Formula & System & Functional & Remark & Result \\
\hline
a Si vacancy near the interface of pseudomorphic Si0.5Ge0.5 on Si(001) & 7.5 Å into the Si from interface 1, at a site bonded to 4 Si & HISS & one site in one model; one charge is only metastable; the same calculation in HSE06 missed its lab check & thermodynamic charge transition level ε(+2/+1) referenced to the Si₀.₅Ge₀.₅ valence band maximum -0.34 eV; thermodynamic charge transition level ε(+1/0) referenced to the Si₀.₅Ge₀.₅ valence band maximum -0.08 eV \\
a Si vacancy near the interface of SiO2 on Si0.5Ge0.5(001) strained to Si & 4.9 Å into the Si0.5Ge0.5 from interface 1, at a site bonded to 2 Ge + 2 Si & HSE06 hybrid DFT & one site in one model; a nearby site is lower; a lower state of another sort isn't counted; a broken-symmetry spin state; this method missed its lab check & thermodynamic charge transition level ε(0/-1) referenced to the Si₀.₅Ge₀.₅ valence band maximum 0.08 eV; E_C − E_t (0/-1, Si₀.₅Ge₀.₅) 0.66 eV; Fermi level above the amorphous SiO₂ VBM at which charge states 0 and -1 have equal formation energy 4.05 eV; (0/-1) charge transition level below the CBM of amorphous SiO₂ 3.42 eV \\